DFT results

[DFT (r2SCAN)] Cu2MgGe2 [I4/mmm, no. 139], (001) surface plane: surface energy = 0.86 J/m2
[r2SCAN+rVV10] SnCa3Te4 [Cmmm, no. 65], (010) surface plane: surface energy = 0.43 J/m2
[DFT (r2SCAN)] IrLa2Ge2 [C2/m, no. 12], (20-1) surface plane: surface energy = 0.63 J/m2
[DFT (r2SCAN)] Mo3Ti3B4 [Amm2, no. 38], (011) surface plane: surface energy = 3.32 J/m2
[r2SCAN+rVV10] SnIn2ZnP4 [I-4, no. 82], (116) surface plane (remark: may be polar): surface energy = 1.06 J/m2
[DFT (r2SCAN)] Ni5ThSi3 [Cmcm, no. 63], (021) surface plane, spin polarization neglected: surface energy = 2.06 J/m2
[DFT (r2SCAN)] OsY2C2 [Pnma, no. 62], (011) surface plane: surface energy = 1.71 J/m2
[DFT (PBEsol)] InMn3N [Pm-3m, no. 221], (100) surface plane: surface energy = 1.67 J/m2
[DFT (r2SCAN)] Co2ErSi2 [I4/mmm, no. 139], (105) surface plane, spin polarization neglected: surface energy = 2.08 J/m2
[DFT (r2SCAN)] Ba2CaWO6 [Fm-3m], (111) surface: surface energy = 1.18 J/m2
[DFT (r2SCAN)] PdRu3Nd2 [R-3m, no. 166], (10-17) surface plane: surface energy = 1.65 J/m2
[DFT (r2SCAN)] Au3Nb [Pmmn, no. 59], (010) surface plane: surface energy = 1.47 J/m2
[r2SCAN+rVV10] TiRh3Zn2 [P-3m1], (10-13) surface: surface energy = 2.51 J/m2
[DFT (r2SCAN)] Ru2ThSi2 [I4/mmm, no. 139], (105) surface plane: surface energy = 1.88 J/m2
[r2SCAN+rVV10] Bi4As3S [Pm, no. 6], (011) surface plane: surface energy = 0.41 J/m2
[DFT (r2SCAN)] SnCdLi2S4 [Pmn21, no. 31], (010) surface plane: surface energy = 0.24 J/m2
[DFT (r2SCAN)] PbTi2C [P63/mmc, no. 194], (0001) surface plane: surface energy = 1.36 J/m2
[r2SCAN+rVV10] diphosphorus tetroxide [C2/c, no. 15], (111) surface plane: surface energy = 0.21 J/m2
[DFT (PBEsol)] Al3Zr5N [P63/mcm, no. 193], (11-21) surface plane: surface energy = 2.00 J/m2
[DFT (r2SCAN)] BaSc2Se4O12 [P-1, no. 2], (01-1) surface plane (remark: perhaps lowered by a distortion): surface energy = 0.51 J/m2
[DFT (r2SCAN)] Li2MgSnS4 [I-4], (101) surface (remark: may be polar): surface energy = 0.60 J/m2
[DFT (r2SCAN)] Sr3V5O12 [Ia-3d], (211) surface: surface energy = 1.15 J/m2
[r2SCAN+rVV10] Nd5NaSe8 [I-4, no. 82], (110) surface plane: surface energy = 0.74 J/m2
[r2SCAN+rVV10] SrAlSiH [P3m1], (11-20) surface: surface energy = 1.13 J/m2
[DFT (PBEsol)] Zr5Sn3O [P63/mcm], (10-11) surface: surface energy = 1.66 J/m2
[DFT (r2SCAN)] Ru2Ta [Pnma, no. 62], (103) surface plane: surface energy = 3.03 J/m2
[r2SCAN+D4] titanium tritelluride [P21/m, no. 11], (101) surface plane: surface energy = 0.21 J/m2
[DFT (r2SCAN)] AlCo8Zr3 [R3m, no. 160], (01-12) surface plane: surface energy = 2.43 J/m2
[r2SCAN+rVV10] germanium ditelluride [P-3m1, no. 164], (02-21) surface plane: surface energy = 0.29 J/m2
[DFT (r2SCAN)] Ho2MgGe2 [P4/mbm], (301) surface: surface energy = 1.36 J/m2
[DFT (r2SCAN)] Y2AlS [Cmcm], (101) surface: surface energy = 0.90 J/m2
[DFT (r2SCAN)] ZnMg2O3 [P-3m1, no. 164], (10-12) surface plane: surface energy = 1.00 J/m2